{"compound": "MgAl2GeSb4", "space_group": "I-42m", "method": "G₀W₀@r²SCAN (with r²SCAN's spin-orbit coupling added)", "calculated lowest direct G₀W₀ quasiparticle gap including SOC [eV]": 1.52, "smallest vertical gap minus band gap by single-shot GW including spin-orbit effects [eV]": 0.44}
{"compound": "CaPbS2", "space_group": "I41/amd", "method": "G₀W₀@r²SCAN (with r²SCAN's spin-orbit coupling added)", "calculated lowest direct G₀W₀ quasiparticle gap including SOC [eV]": 1.75, "smallest vertical gap minus band gap by single-shot GW including spin-orbit effects [eV]": 0.02}
{"compound": "Be3B7N7Te3", "space_group": "P-3", "method": "G₀W₀@r²SCAN (with r²SCAN's spin-orbit coupling added)", "calculated lowest direct G₀W₀ quasiparticle gap including SOC [eV]": 3.33, "smallest vertical gap minus band gap by single-shot GW including spin-orbit effects [eV]": 0.38}
{"compound": "Ba6V12O35(O2)", "space_group": "P1", "method": "G₀W₀@r²SCAN (with r²SCAN's spin-orbit coupling added)", "calculated lowest direct G₀W₀ quasiparticle gap including SOC [eV]": 5.07, "smallest vertical gap minus band gap by single-shot GW including spin-orbit effects [eV]": 0.02}
{"compound": "Pb3TiO5", "space_group": "Pmc2_1", "method": "G₀W₀@r²SCAN (with r²SCAN's spin-orbit coupling added)", "calculated lowest direct G₀W₀ quasiparticle gap including SOC [eV]": 3.72, "smallest vertical gap minus band gap by single-shot GW including spin-orbit effects [eV]": 0.43}
{"compound": "Ag2PdCl4", "space_group": "P4/ncc", "method": "G₀W₀@r²SCAN (with r²SCAN's spin-orbit coupling added)", "calculated lowest direct G₀W₀ quasiparticle gap including SOC [eV]": 2.56, "smallest vertical gap minus band gap by single-shot GW including spin-orbit effects [eV]": 0.03}
{"compound": "Pb2CdS2F2", "space_group": "P4_2/nmc", "method": "G₀W₀@r²SCAN (with r²SCAN's spin-orbit coupling added)", "calculated lowest direct G₀W₀ quasiparticle gap including SOC [eV]": 3.19, "smallest vertical gap minus band gap by single-shot GW including spin-orbit effects [eV]": 0.39}
{"compound": "Zn2AlAsSe2", "space_group": "C222", "method": "G₀W₀@r²SCAN (with r²SCAN's spin-orbit coupling added)", "calculated lowest direct G₀W₀ quasiparticle gap including SOC [eV]": 2.52, "smallest vertical gap minus band gap by single-shot GW including spin-orbit effects [eV]": 0.00}